Calculated properties

| crystal | space group | case | theory | result |
|---|---|---|---|---|
| bixbyite In2O3 | #206 | magnesium–vacancy complex (Mg_In–V_In), charge 0, spin 1, on the In site with 6 O at a mean 2.18 Å and the In site with 6 O at a mean 2.19 Å, about C1 symmetry | r2SCAN on HSE06 geometries | combined contribution of all indium atoms to the net spin magnetisation 0.00 electrons; combined contribution of all magnesium atoms to the net spin magnetisation 0.00 electrons; combined contribution of all oxygen atoms to the net spin magnetisation 2.00 electrons |
| ZB InP | - | oxygen atom occupying a phosphorus lattice site (O_P), charge state 0, total spin 1/2, approximate point group Td (-43m) | PBEsol on HSE06 geometries | combined contribution of all indium atoms to the net spin magnetisation 0.45 electrons; combined contribution of all oxygen atoms to the net spin magnetisation 0.09 electrons; combined contribution of all phosphorus atoms to the net spin magnetisation 0.45 electrons |